Calculated properties

ordered H₃In₀.₅Ga₀.₅NF₃ [Cm] | DFT-r2SCAN | Ga–neighbour distance averaged over the 6 closest atoms 1.927 Å | In–neighbour distance averaged over the 6 closest atoms 2.107 Å
In4AlGaAs2Sb4 [C222] | DFT-r2SCAN | Ga–neighbour distance averaged over the 6 closest atoms 2.939 Å
AlGaSb2O8 [Cm] | DFT-HSE06 | Ga–neighbour distance averaged over the 6 closest atoms 1.992 Å | Al–neighbour distance averaged over the 6 closest atoms 1.945 Å
ordered SrAl₀.₅Ga₀.₅P₂O₈ [C2/m] | DFT-r2SCAN | Ga–neighbour distance averaged over the 6 closest atoms 1.948 Å | Al–neighbour distance averaged over the 6 closest atoms 1.883 Å
ordered Al₀.₂₅Ga₀.₇₅SbO₄ [C2] | DFT-r2SCAN | Ga–neighbour distance averaged over the 6 closest atoms 1.996 Å | Al–neighbour distance averaged over the 6 closest atoms 1.938 Å
Ga₂InSc₆Al₃N₁₂ [P-1] | DFT-r2SCAN | Ga–neighbour distance averaged over the 6 closest atoms 2.154 Å